Calculated properties

- gas-phase reaction Al(Me-amd)Cl2 → AlCl2 + Me-amd, Me-amd: N,N'-dimethylacetamidinate: a collision-limit estimate on CCSD(T)//PBE0-D3(BJ) with Lindemann falloff (remark: not checked against measurements; the program warned about an electronic state) log₁₀ kub (s⁻¹), upper bound at T = 300 °C and p(N2) = 100 Pa -27.1
- subsurface fluorine occupying an interstitial position in Al-terminated NiAl(100), adsorbate density 10.6 F nm⁻² (7/cell), lowest-energy subsurface position of the weakest-bound atom for depths down to 2.15 Å, remaining adsorbates on the surface: rev-vdW-DF2 lowest of three vibrational eigenfrequencies with only the F atom free to move 172 cm^-1, vibrational wavenumber of F in the frozen host (intermediate mode of three) 183 cm^-1, highest of the three vibrational frequencies of F (host atoms fixed) 577 cm^-1
- the reaction SiH2I2* → SiHI2* + H* on Si-terminated TaSi2(10-12) precovered with 11.8 Si per nm², 1.53 nm² cell: optB88-vdW//rev-vdW-DF2 (remark: the same calculation in rev-vdW-DF2 missed its lab check on clean surfaces' barriers; it binds differently on the clean surface; the clean surface's value is doubtful) ΔΔE_TS (covered − clean, each vs. gas phase) 0.69 eV
- isolated h-BN monolayer, one impact of a neutral 15 eV Ar atom, incident along the normal, aimed at a point 0.1 Å from the middle of the widest gap between the top atoms, on a line that passes 1.35 Å from N at the top and 1.38 Å from B at the top, slab at 0 K: r²SCAN molecular dynamics (remark: not checked against measurements; one trajectory, not a mean) kinetic energy retained by the reflected argon 1.24 eV, E_out/Ein for reflected Ar 8.3 %, outgoing angle of the reflected argon atom with respect to the surface normal 4 deg, lab-frame scattering angle of reflected Ar w.r.t. its incident direction 176 deg
- S on O's site near the interface of amorphous Al2O3 on monolayer MoS2, 3.6 Å into the amorphous Al2O3 from interface 1, at a site bonded to 3 Al: HSE06+D3(BJ) (remark: one site in one model) net spin magnetic moment in charge state +1 1 Bohr magnetons, nearest-neighbour distance of the S atom (S–Al), q = +1 2.252 Å, IAO partial charge on S (charge state +1) -0.19 e, max. Hirshfeld spin per atom (S, q = +1) 0.53 Bohr magnetons
- gaseous SeCl(OtBu), name: (tert-butoxo)chloroselenium: binary-encounter-Bethe (BEB) theory on G0W0 levels//ωB97X-D3(BJ) (remark: not checked against measurements) electron-impact ionization rate constant (Maxwellian EEDF, Te = 2 eV) 5.4e-16 m³/s, electron-impact ionization rate constant (Maxwellian EEDF, Te = 3 eV) 4.3e-15 m³/s, electron-impact ionization rate constant (Maxwellian EEDF, Te = 5 eV) 2.8e-14 m³/s, electron-impact ionization rate constant (Maxwellian EEDF, Te = 10 eV) 1.4e-13 m³/s
- perovskite BaTiO3/CaTiO3 (111) superlattice, 2 and 2 cation planes in turn, stress-free, space group R3, pseudocubic axes a ≤ b ≤ c, single domain at 0 K and fixed strain: r²SCAN+rVV10 with PBEsol's Born charges and ε∞ (remark: this method missed its lab check; the cell is polar, so this may be a frozen ferroelectric's response) εr (E ⊥ layers, between ±1 MV/cm) 51.6, polarization response to 1 MV/cm along the superlattice normal, in the stiffer sense 3.98 μC cm⁻², stored energy density at 1 MV/cm applied perpendicular to the layers, stiffer field sense 1.94 J/cm³, induced polarisation at 1 MV/cm normal to the layers, in the softer sense 4.97 μC cm⁻², U at 1 MV/cm along the stacking direction, softer polarity 2.56 J/cm³
- AlTiN2 (No. 141), additional atom of niobium, ordered alloy, substitutional on the Al sublattice via kick-out of the host Al: r2SCAN q_Bader(Nb) 1.66 e, magnetic moment on the Nb atom 0 Bohr magnetons, defect relaxation volume 25.4 Å^3, shortest niobium-nitrogen distance 2.12 Å
- zinc blende GaAs (No. 216), Li_i–Zn_Ga, charge 0, C2v symmetry, local vibrational mode: the 3rd highest of 3: r2SCAN proportion of the vibrational mode's kinetic energy localised on the lithium of the defect 0.85, squared amplitude of the normalised mass-weighted eigenvector on one As atom at a distance of 2.53 Å from the defect Li 0.05, squared amplitude of the normalised mass-weighted eigenvector on one As atom at a distance of 2.52 Å from the defect Li 0.04, vibration angle of the defect's Li atom from a ⟨110⟩ direction 8 deg
- wurtzite AlN, S_N–O_N, charge +1, spin 1/2, about C1 symmetry, nucleus: Al with 4 N at 1.88 to 1.91 Å, 3.25 Å from the atom with the most spin: r²SCAN on HSE06 geometries (remark: this charge is never the stable one) ²⁷Al CQ -1.51 MHz, Voronoi atomic spin population ρ 0.010 electrons
- Ni (Fm-3m), Ga migration by the vacancy mechanism, path: the lowest for long-range travel, on Ni's site, paired with a vacancy of Ni: PBEsol diffusion energy barrier 1.29 eV
- monoclinic ZrO2 (P21/c), vanadium (V, which isn't a vacancy) on Zr's site, charge -1, spin 1, about C1 symmetry, nucleus: V with 7 O at 2.02 to 2.33 Å, part of the defect and with the most spin: r²SCAN on HSE06 geometries Voronoi atomic spin population ρ 1.871 electrons
- Ir(CH2CHCH2)(ads) → Ir(ads) + CH2CHCH2(ads) on IrSi(011) (b < a < c), Si termination, Si precoverage 15.3 nm⁻², slab area 1.57 × 10⁻¹⁴ cm² per cell: optB88-vdW//rev-vdW-DF2 (remark: the same calculation in rev-vdW-DF2 missed its lab check on clean surfaces' barriers; the surface itself rearranges; an adsorbed state may be short-lived; the layer is metastable; no saddle was found on the path) maximum energy along the proposed reaction path, relative to the adsorbed reactant 0.49 eV, height of the proposed path's energy maximum above the individually adsorbed products 0.29 eV
- gas-phase abstraction by CH3 from Cu(dmap)2, giving Cu(CH3N(CH3)CHCH(CH3)O)(dmap) and CH4, dmap: 1-dimethylamino-2-propoxide: ωB97X-D3(BJ) charge on Cu in the first product from Hirshfeld population analysis 0.47 e, C–H internuclear separation for the new bond in the second-listed product 1.10 Å, MBO of the newly formed C–H bond in product 2 1.00, Hirshfeld charge on C in the second product -0.17 e
- 4H-SiC(0001) passivated with one OH group per surface silicon, band of the Si-O stretch of OH bonded to Hf and Si (2 modes per cell) at the reacting site after the step O-H* + Hf(NMe2)4 → O-Hf(NMe2)3* + HNMe2, computational cell 1.0 nm² in area: rev-vdW-DF2 (remark: not checked against measurements; an idealized termination; the product may have lower forms) IR intensity per cell with the field normal to the surface 34 km/mol
- the gas-phase protolysis Ir(acac)(CO)2 + PH3 → Ir(PH2)(CO)2 + Hacac, Hacac: acetylacetone (enol), acac: acetylacetonate: PW6B95-D3(BJ)//ωB97X-D3(BJ) (remark: the same calculation in ωB97M-V missed its lab check on activation energies; the saddle lies below the separated products) H(TS) − H(separated reactants) at 298 K on the singlet (S = 0) surface 61.3 kJ mol⁻¹
- amorphous indium-gallium oxide (1:1 In:Ga), In atom (with a share of the trapped electrons; neighbours O at 2.11, 2.19 and 2.24 Å; nearest metal Ga at 2.62 Å; 1.77 Å from the defect) at an O vacancy holding one H (charge -1; as H on metal; the missing O was bonded to 2 In and 1 Ga; nearest metals Ga at 1.5 Å, In at 1.8 Å, In at 2.3 Å, Ga at 3.0 Å and Ga at 3.3 Å): HSE06 ΔSCF on r²SCAN geometries (remark: not checked against measurements; a learned potential made the glass; it may ionize in a larger cell; metals trap two of the electrons, and in HSE06 such forms are almost never as stable as charge +1; without the cell's charged background, about 0.2 eV higher per unit of positive charge) In 3d core-level shift (CLS) from the mean In binding energy in the pristine film -0.38 eV
- the gas-phase dissociative electron attachment e⁻ + WO2(OtBu)2 → WO(OtBu)2⁻ + O: ωB97M-V//ωB97X-D3(BJ) (remark: not checked against measurements) thermochemical reaction threshold ΔE(0 K) 6.33 eV
- non-crystalline In–Ga–Zn oxide with [In]:[Ga]:[Zn] = 5:1:6, Ga atom (bonded to 5 O; 3.65 Å from the defect) at an O vacancy (charge +2; the missing O was bonded to 2 In and 2 Zn; nearest metals Zn at 2.2 Å, In at 2.2 Å, Zn at 2.6 Å, In at 2.6 Å and Ga at 3.3 Å): LAK on r²SCAN geometries (remark: such values missed their lab check; a learned potential made the glass) ⁷¹Ga C_Q 18.4 MHz
- 3R-MoS2, B_i: DD-RSH-CAM (remark: a lower state may be missing; a charge may not be stable; this method missed its lab check) q_min (lowest stable charge state) -2 e
- amorphous In-Ga oxide (In:Ga = 1:2), O atom (neighbours Ga at 1.91 Å (which has 4 O), Ga at 1.92 Å (5 O), In at 2.18 Å (6 O); 3.41 Å from the defect) at an O vacancy (charge +2; the missing O was bonded to 4 In; nearest metals In at 2.0 Å, In at 2.2 Å, In at 2.5 Å, Ga at 3.2 Å and In at 3.5 Å): LAK with a full core hole on r²SCAN geometries (remark: such values missed their lab check; a learned potential made the glass; includes a lasting rearrangement of the glass) O K-edge onset energy relative to that of the same atom in the defect-free cell -0.23 eV, change in oxygen K-edge X-ray absorption centroid energy from that of the same atom without the defect -0.25 eV
- non-crystalline In–Ga–Zn oxide with [In]:[Ga]:[Zn] = 1:3:6, O atom (bonded to 2 Ga and 1 Zn; 2.84 Å from the defect) at interstitial H (charge -1; as H on metal; nearest metals Zn at 1.6 Å, In at 2.2 Å, Zn at 2.6 Å, Ga at 2.7 Å and Ga at 3.1 Å): r2SCAN (remark: such values missed their lab check; a learned potential made the glass; usually not the lowest form at this charge; includes a lasting rearrangement of the glass) ¹⁷O C_Q 5.63 MHz, EFG asymmetry parameter η 0.76
- non-crystalline In–Ga–Zn oxide with [In]:[Ga]:[Zn] = 3:1:1, O atom (bonded to 2 In and 2 Ga; 3.63 Å from the defect) at interstitial H (charge -1; as H on metal; nearest metals In at 1.8 Å, In at 2.0 Å, Ga at 3.2 Å, Zn at 3.3 Å and Ga at 3.5 Å): HSE06 on r²SCAN geometries (remark: such values missed their lab check; a learned potential made the glass; usually not the lowest form at this charge) ¹⁷O C_Q 1.64 MHz
- clean (11-20) face of InN, reaction NH3(g) → NH2* + H* (dissociative adsorption; NH2 goes to the In atom and H to the N atom) at two bonded surface atoms (bare In and bare N), slab model with a 1.40 nm² lateral cell: transition-state theory on HSE06-D3(BJ)//r²SCAN+rVV10 (remark: r2SCAN+rVV10 missed its lab check on barriers) log10 of the reaction rate per free site in s⁻¹ from the gas at 1 Torr and 550 °C 4.7, log10 of the reaction rate per free site in s⁻¹ from the gas at 1 Torr and 700 °C 4.4, lg(k/s⁻¹), adsorbed state → TS, at 400 °C 5.1, lg(k/s⁻¹), adsorbed state → TS, at 550 °C 6.6, lg(k/s⁻¹), adsorbed state → TS, at 700 °C 7.7
- α-cristobalite SiO2(101) surface with 4.9 single silanol groups/nm², reaction O-H* + SiMe2Cl2 → O-SiMe2Cl* + HCl (first ligand exchange), simulation box cross-sectional area: 1.63 nm2: r²SCAN+rVV10 (remark: not checked against measurements) adsorption energy E_ads of the reactant (negative = exothermic) -0.54 eV, reaction energy with reactants and products at infinite separation -0.35 eV, reaction energy ΔE at the best site sampled, with reactants and products at infinite separation -0.50 eV, energy of reaction with all products still adsorbed, relative to the isolated reactants -0.59 eV, desorption energy E_des of the gaseous product 0.24 eV
- bromine-modified reconstructed m-HfO2(001), with O replaced by 2 Br (2.8 per 100 Å²), recoil ejection of Br from the surface, bromine at the very top of the slab, attached through 1 Br–Hf bond, recoiling perpendicularly outward, 0 K, 1.06 nm² cell: r²SCAN molecular dynamics (remark: not checked against measurements; the fragment may still share charge with the slab where its flight was stopped; from the kinematics of one elastic head-on hit from behind, so not a sputtering threshold) incident He ion energy Ei at which T_max reaches the recoil threshold 30.7 eV, incident Ne ion energy Ei at which T_max reaches the recoil threshold 8.66 eV, incident Ar ion energy Ei at which T_max reaches the recoil threshold 6.28 eV, incident Kr ion energy Ei at which T_max reaches the recoil threshold 5.58 eV, incident Xe ion energy Ei at which T_max reaches the recoil threshold 5.93 eV, minimum electron kinetic energy needed to reach the recoil threshold 174 keV
- the reaction Ta(NH3)(Cp)* → Ta(NH2)(Cp)* + H* on N-terminated ε-TaN(10-11): r²SCAN+rVV10//rev-vdW-DF2 (remark: this method puts whole depositions too far uphill) reaction energy E_rxn, non-interacting separate adsorbates -1.42 eV
- the aqueous cleavage of the Si-O bond of Si-OH at a corner of the cube Si8O12, whose other corners bear H (a cluster model of SiO2) by water, 3 further explicit waters, in pure water, associative path: ωB97M-V/SMD//B3LYP-D4 (remark: this method missed its lab check) relative electronic energy of intermediate 3 (adduct, separated reactants as zero) -2.0 kJ mol⁻¹, E_elec rel. to isolated reactants (TS4, Si-O breaking) 2.2 kJ mol⁻¹, electronic energy of the post-reaction complex with respect to the separated reactants -35.7 kJ mol⁻¹
- initially unpassivated aluminum (100) surface with bromine adsorbed to an areal density of 12.6 atoms/nm², periodic surface cell, 1.27 nm² in area: r²SCAN+rVV10 (remark: a rebuilt layer, which a real surface needn't reach) mean QTAIM (Bader) atomic charge in the starting surface, surface Al subsequently bonded to 1 added Br 0.00 e, mean Bader charge of surface Al bonded to 1 added Br, after modification 0.38 e, dbb(Al–Al), mean over intact back bonds, before modification, surface Al bonded to 1 added Br 2.845 Å, mean Al–Al back-bond length after modification, intact back bonds of surface Al bonded to 1 added Br 2.790 Å
- reaction Ni(dmap)2* → Ni(CH3N(CH3)CH2C(CH3)O)(dmap)* + H* on Ni/Si-terminated NiSi(111) precovered with 3.9 CH3 per nm², 1.54 nm² cell, dmap: 1-dimethylamino-2-propoxide: optB88-vdW//rev-vdW-DF2 (remark: the same calculation in rev-vdW-DF2 missed its lab check on clean surfaces' barriers; the barrier may be far too high, as the path may not begin at the reactant's lowest pose; the layer rearranges into a higher form than its reference, and a lower one may exist; the clean surface was searched harder than the layer; it binds differently on the clean surface) ΔΔE_TS (covered − clean, each vs. gas phase) 3.33 eV
- amorphous indium-gallium oxide (2:1 In:Ga), In atom (with a share of the trapped electrons; neighbours O at 2.07, 2.16, 2.33 and 2.63 Å; nearest metal In at 2.94 Å; 2.13 Å from the defect) at interstitial H (charge -1; as a hydroxyl; nearest metals In at 2.1 Å, In at 2.4 Å, In at 2.4 Å, In at 2.7 Å and In at 2.8 Å): r²SCAN ΔSCF (remark: not checked against measurements; a learned potential made the glass; the structure isn't a minimum in HSE06; it may ionize in a larger cell; metals trap two of the electrons, and in HSE06 such forms are almost never as stable as charge +1; without the cell's charged background, about 0.2 eV higher per unit of positive charge) In 3d core-level shift (CLS) from the mean In binding energy in the pristine film -0.58 eV
- SiH4 adsorbed on the Cl-precovered Si-terminated C54-TiSi2(111) surface (10.3 Cl/nm²), slab area 1.36 × 10⁻¹⁴ cm² per cell: RPBE//rev-vdW-DF2 (remark: the same calculation in rev-vdW-DF2 missed its lab check on clean surfaces; the surface itself rearranges; the layer rearranges into a lower form than its reference; the layer has a lower arrangement that the search missed; may include a further rebuilding of the surface) energy of adsorption (negative = exothermic) 0.13 eV